| Formula | Space group | Case | Method | Energy of cleavage [J m⁻²] |
|---|---|---|---|---|
| romarchite (tin monoxide) | - | 2D slab, 2 layers | DFT (LDA) | 0.6 |
| ScSbSeTe2 | No. 160 | 2D slab, 3 layers | PET-OMAD-S+D3(BJ) (machine-learned potential) | 0.8 |
| NbSSe | No. 186 | 2D slab, 1 layer | PBE+D3(BJ) | 0.5 |
| TiSSe | No. 186 | 2D slab, 2 layers | PBE+D3(BJ) | 0.5 |